PET-OMat-S (machine-learned potential) run on CoRe₂Si in F-43m (remark: without LO-TO splitting) finished: highest optical phonon frequency at Γ = 241 1/cm
PET-OMAD-S (machine-learned potential) run on LiMg2Pt in Fm-3m, -1% biaxial strain in the (111) plane (remark: without LO-TO splitting) finished: highest optical phonon frequency at Γ = 370 1/cm